crystal & case & method & result \\
\hline
gaseous Pt(CO)3(PH3) & name: tricarbonyl(phosphine)platinum & ωB97X-D3(BJ) & distance between the central Pt atom and a coordinating C atom 1.962 angstrom; interatomic distance d(Pt-P) 2.336 angstrom; min ∠C-Pt-C 112 °; maximum C-Pt-C angle 113 °; C-Pt-P bond angle 106 ° \\
gas-phase ligand-exchange TS for Pt(CH2CHCH2)2 + SiH2Cl2 → Pt(CH2CHCH2)Cl + SiH2ClCH2CHCH2 & singlet PES, step 1/2 & ωB97X-D3(BJ) & Pt-C internuclear distance for the bond broken in going from reactants to products 2.15 angstrom; Mayer bond order of the Pt–C bond broken in the reaction 1.61; Si-Cl internuclear distance for the bond broken in going from reactants to products 2.17 angstrom; Mayer bond order of the Si–Cl bond broken in the reaction 0.95; r_Pt–Cl (bond formed during the reaction) 2.80 angstrom; Mayer bond order of the Pt–Cl bond formed in the reaction 0.18 \\